DFT results

crystal; symmetry; functional; remark; energy of formation [eV/atom]; experimental value
Fe3Ag; #221; PW91; doubtful: it includes the strain energy of another functional's geometry; 0.36; -
In3W; #225; PET-MAD-S 1.6 (machine-learned potential); -; 0.87; -
D022 TaAl3; I4/mmm; LDA; -; -0.34; formation enthalpy -26.1 kcal/mol (298 K)
RhPtAl2; P4/mmm; PBE; doubtful: it includes the strain energy of another functional's geometry; -0.99; -
MgCd2Te3; #119; PET-OMAD-S (machine-learned potential); -; -0.53; -
NiCu; #141; PBEsol; -; 0.04; -
Ti2NbCN2; #107; PBE; doubtful: it includes the strain energy of another functional's geometry; -1.21; -
YZnSn; #194; LDA; doubtful: it includes the strain energy of another functional's geometry; -0.60; -
HfTiN; #31; PET-OMat-S (machine-learned potential); -; -1.29; -
Mo2IrCu; P4mm; PET-OMat-S (machine-learned potential); -; 0.13; -
Nb2MoN3; #187; PBEsol; -; -1.04; -
Hf2CP; #166; r²SCAN; doubtful: it includes the strain energy of another functional's geometry; -1.22; -